First-principles data

Co3NiN [Pm-3m]; r2SCAN meta-GGA; permittivity at 633 nm (ε1) -0.08; permittivity at 633 nm (ε2) 20
SrGaGe [P3m1]; r2SCAN meta-GGA; permittivity at 633 nm (ε1) 13; permittivity at 633 nm (ε2) 13